Computed values

compound; symmetry; case; functional; remark; result
amorphous 1:4:1 indium-gallium-zinc oxide; -; O atom (bonded to 2 In and 1 Ga at 1.85 to 2.14 Å), defect-free quenched configuration #5; r2SCAN with semicore states; "such values missed their lab check; a learned potential made the glass; the sign means little, as η is near 1"; ¹⁷O NMR quadrupolar coupling parameter C_Q 5.25 MHz
HfC; Fm-3m, #225; In dissolved, Δμi ≤ 0 and vacancy E_f ≥ 0 as the only bounds on the rich limits, no limits from other compounds; r²SCAN; not checked against measurements; "equilibrium activation energy for diffusion by the interstitial mechanism, relative to its most stable site (Hf-rich limit) 7.59 eV; equilibrium activation energy for diffusion by the interstitial mechanism, relative to its most stable site (C-rich limit) 9.00 eV"
CH3CH(CH3)OH* → CH3CH(CH3)O* + H* on Mo(110) precovered with 1.8 CH2CHCHCH2/nm²; -; A = 1.12 nm²; rev-vdW-DF2; the layer has a lower arrangement that the search missed; "O–H distance in the transition state, breaking bond 1.16 Å; rigid-slab imaginary frequency at the first-order saddle point, given as a positive number 902 cm-1; net Bader charge on the adsorbate in the activated complex -0.38 e; ΔZPE‡ (forward) -0.17 eV"
4H-SiC; -; P_{C}–P_{Si} pair, hk configuration, C(h) and Si(k) sites, total magnetic moment 0 μ_B for q = +2 and 1 μ_B for q = +1; r²SCAN; "one charge is never the lowest (negative U); the pair isn't bound at some charges"; "mass-weighted structural difference ΔQ = (Σ mi ΔR_i²)^½ between charge states +2 and +1 1.38 amu^½ Å; maximum atomic displacement between charge states +2 and +1 0.20 Å"
gas-phase dissociative ionization e⁻ + TeMe(NEt2) → TeMe + NEt2⁺ (rearranged) + 2 e⁻; -; -; r2SCAN-D4//ωB97X-D3(BJ); not checked against measurements; thermochemical onset at 0 K 6.69 eV
N substituting for O near the a-HfO2/a-In3GaZn2O8 interface; -; a-In3GaZn2O8 side, 0.5 Å from interface 1, local coordination 1 Ga + 1 Hf + 1 Zn; HSE06; "one site in one model; its depth differs with its charge; this method missed its lab check"; isotropic part of the 14N hyperfine tensor at the atom with the largest spin, charge state +4 44.1 MHz
low-cristobalite SiO2(101) (single-silanol coverage: 4.9 nm⁻²); -; "band of the Si-O stretch of O bonded to Ru and Si (mixed with the bend of OH bonded to Ru and Si; one mode per cell) at the reacting site after the step O-Ru(EtCp)* + N2H4 → O-Ru(NHNH2)* + EtCpH (earlier: Ru(EtCp)(dmpd) binds at O-H and loses dmpd as Hdmpd; dmpd = 2,4-dimethylpentadienyl), simulation cell of 1.6 nm²"; rev-vdW-DF2; "such values missed their lab check in r2SCAN+rVV10; the product may have lower forms"; harmonic wavenumber 982 cm-1
cubic diamond (C); -; B_{C}–C_{i} pair, charge 0, spin 1/2, about Cs symmetry, nucleus: C with 4 C at 1.35 to 1.54 Å, 1.35 Å from the atom with the most spin; r2SCAN on HSE06 geometries; -; atomic spin population (Voronoi partitioning) -0.007 electrons
diffusion of the interstitial C along the coincidence interface of Al3Sc(111) with Si-terminated 3C-SiC(111); -; 4:13 supercell match, relative rotation 13.9°, with the strain (4.1% and 4.1%) applied to SiC; r²SCAN; "this method missed its lab check; an idealized interface"; "migration barrier along [10-1] 1.98 eV; migration barrier along [-12-1] 1.98 eV; migration barrier along the easiest direction, referenced to bulk 0.01 eV; migration barrier in the easiest direction minus the bulk's, plus the segregation energy -0.76 eV"
Ru(CO)5 adsorbed on the Ru(0001) surface; -; -; rev-vdW-DF2; "a ligand is bound by another atom than usual; some starts fell apart, so it may be short-lived"; "shortest bond from adsorbate Ru to surface Ru 2.70 Å; nearest-neighbour C_ads–Ru_surf distance 1.86 Å; nearest-neighbour O_ads–Ru_surf distance 2.21 Å; r(Ru–O) within the adsorbate 2.35 Å; maximum C–O bond distance in the adsorbate 1.24 Å; maximum Ru–C bond distance in the adsorbate 2.01 Å"
Ge,Ce-codoped polar orthorhombic Hf0.5Zr0.5O2 (Pca2₁) with 3.12% Ge and 3.12% Ce on the cation sites; -; stress-free, one Hf15Zr15GeCeO64 SQS, monodomain, 1 = long axis, 3 = polarization direction with fluorite as the nonpolar reference; HSE06; not checked against measurements; "elastic stiffness coefficient c44 (Voigt notation) 87 GPa; elastic stiffness coefficient c55 (Voigt notation) 74 GPa; elastic stiffness coefficient c66 (Voigt notation) 114 GPa"
MgZnO2 (Pmc2₁) with 12.5% Nb substitution for Mg (2.6×10²¹ cm⁻³); -; ordered alloy, periodic dopants in charge state q = 0, undoped lattice parameters from r2SCAN, w/o SOC; HSE06 on r2SCAN geometries; not checked against measurements; "energy shift upon doping of the lowest majority-spin level of the split conduction band minimum -0.492 eV; percentage spectral weight in the lowest-lying majority-spin level of the split conduction band bottom 9 %; dopant-induced energy shift of the second-lowest level arising from conduction-band-edge splitting in the majority-spin channel -0.405 eV; percentage spectral weight of the second-lowest split CBM level, majority-spin channel 87 %"